First-principles data

Na2BeGeCl6 [R3] by PBEsol -> atomic volume 24.7 Å³/atom
Cr3Pd2, thin film exposing the (110) face, about 8 Å thick, with Ta for the outermost Cr by PBEsol -> calculated VBM–CBM gap 0.00 eV